Simulation summary

Formula	Space group	Case	Functional	Remark	⁶⁹Ga principal hyperfine coupling constant (smallest in magnitude) [MHz]	Intermediate-magnitude principal value of the ⁶⁹Ga hyperfine tensor [MHz]	Principal value of A(⁶⁹Ga) with the greatest magnitude [MHz]
wurtzite GaN	P63mc	vacancy of Ga next to a vacancy of N, charge -1, spin 1/2, about C1 symmetry, nucleus: Ga with 4 N at 1.93 to 1.95 Å, 1.93 Å from the atom with the most spin	HSE	the isotropic part lacks core polarization	-89.0	-97.5	-101